Computed values

Calculations on B1 lead selenide with DFT (r2SCAN) yield a cell length a of 6.178 Å, a theoretical density of 8.062 g/cm^3, an avg. NN distance r_NN of 3.089 Å and a min. internuclear distance of 3.089 Å. Experiment gives it a = 6.147 Å (300 K) and a density of 8.274 g/cm³ (NaCl type, 300 K).
With DFT (PBE), we obtain for a chlorine-for-sulfur substitution (ClS) in pyrite-type CdS2 (12.5% Cl) (remark: doubtful: the moment doesn't fit the electron count, so bands are partly filled on this k-mesh) a net spin magnetic moment per cell of 0.657 μ_B and a maximum local spin moment of 0.256 μ_B.